First-principles data

ωB97M-V/SMD//B3LYP-D4 with no outer waters predicts that Ce(C5H8NO2)(H2O)7²⁺ (aq) (tricapped trigonal prismatic, doublet, ligand bound by 1 amine N and 1 carboxyl O; ligand, in any protonation state: L-prolinate) has an intrinsic atomic orbital charge on Ce of 1.44 e, an intrinsic atomic orbital charge on the L-prolinate ligand of -0.51 e, a mean intrinsic atomic orbital charge per water ligand of 0.15 e, an intrinsic atomic orbital charge on the most positive H of 0.426 e and a spin population on Ce of 1.01.
HSE06 hybrid DFT gives the point defect Re_{Pb} in orthorhombic lead zirconate (on the 4h site with 8 O neighbours at a mean 2.73 Å) a distance from the Re atom to its nearest neighbour, O (charge +2) of 1.99 Å, a displacement of the Re atom from the lattice site (charge +2) of 0.60 Å, a distance from the Re atom to its nearest neighbour, O (charge 0) of 2.00 Å, a displacement of the Re atom from the lattice site (charge 0) of 1.31 Å, a distance from the Re atom to its nearest neighbour, O (charge -2) of 2.05 Å and a displacement of the Re atom from the lattice site (charge -2) of 1.48 Å.
ωB97M-V/SMD//B3LYP-D4 predicts that the aqueous cleavage of the Si-N bond of Si(NH2)2(OH)-N(SiH3)2 (a cluster model of silicon nitride) by two HF (3 further explicit waters, etchant at 1 mol/L, its parts already together, associative path) (remark: this method missed its lab check; probably overstates the barrier, as another protonated group would leave first; ωB97M-V's Si-N barriers are far below those from measured etch rates) has a Gibbs energy barrier at 25 °C (largest rise from the reactants or any minimum reached first) of 79.6 kJ/mol and a log10 of the Eyring rate per bond in s⁻¹ (25 °C, 1 mol/L of preassociated etchant) of -1.2.
r2SCAN meta-GGA predicts that the point defect Fe_{i} in θ-alumina in C2/m, No. 12 (in the lowest form on its migration path) (remark: a rival form or path lies close; the supercell may bias an open shell's anisotropy; not checked against measurements) has a lowest principal value of the elastic dipole (positive if it expands the crystal) (charge +3, Fermi level at the valence band top) of 14.1 eV, a middle principal value of the elastic dipole (positive if it expands the crystal) (charge +3, Fermi level at the valence band top) of 20.7 eV and a highest principal value of the elastic dipole (positive if it expands the crystal) (charge +3, Fermi level at the valence band top) of 27.8 eV.